{"formula": "YAg2KF6", "sg": "R3, #146", "xc": "DFT (r2SCAN)", "ΔHf [eV atom⁻¹]": -2.79}
{"formula": "Zn8AuZr3", "sg": "R3m, #160", "xc": "DFT (r2SCAN)", "ΔHf [eV atom⁻¹]": -0.31}
{"formula": "WGaNaO5", "sg": "C2/c, #15", "xc": "DFT (r2SCAN)", "ΔHf [eV atom⁻¹]": -2.23}
{"formula": "FeYbTeO6", "sg": "P-31c, #163", "xc": "r2SCAN+U", "ΔHf [eV atom⁻¹]": -2.06}
{"formula": "AlGa7Zn4", "sg": "P-3m1, #164", "xc": "DFT (r2SCAN)", "ΔHf [eV atom⁻¹]": 0.09}
{"formula": "InBa2", "sg": "Pnma, #62", "xc": "DFT (r2SCAN)", "ΔHf [eV atom⁻¹]": -0.43}
{"formula": "Ag6AsF12", "sg": "R-3, #148", "xc": "DFT (r2SCAN)", "ΔHf [eV atom⁻¹]": -1.54}
{"formula": "AuPdHf", "sg": "P4/nmm, #129", "xc": "DFT (r2SCAN)", "ΔHf [eV atom⁻¹]": -0.79}
{"formula": "BaCa2MoO6", "sg": "R-3", "xc": "DFT (r2SCAN)", "ΔHf [eV atom⁻¹]": -2.83}
{"formula": "Np3YRb4S8", "sg": "R-3m, #166", "xc": "r2SCAN+rVV10", "ΔHf [eV atom⁻¹]": -1.99}
{"formula": "Sn4Pd2CaSr", "sg": "Amm2, #38", "xc": "DFT (r2SCAN)", "ΔHf [eV atom⁻¹]": -0.69}
{"formula": "Li3MnSc2S6", "sg": "C2/m", "xc": "DFT (r2SCAN)", "ΔHf [eV atom⁻¹]": -1.71}